Computed values

am-InGaZnO4, O atom (bonded to 2 In, 1 Ga and 1 Zn; 2.94 Å from the defect) at an O vacancy holding one H (charge +1; as H on metal; the missing O was bonded to 3 In and 1 Zn; nearest metals Zn at 2.1 Å, In at 2.1 Å, In at 2.6 Å, In at 2.8 Å and Ga at 3.0 Å)
functional: LAK on r2SCAN geometries
remark: such values missed their lab check; a learned potential made the glass; the structure isn't a minimum in HSE06
¹⁷O NMR quadrupolar coupling parameter C_Q: 2.07 MHz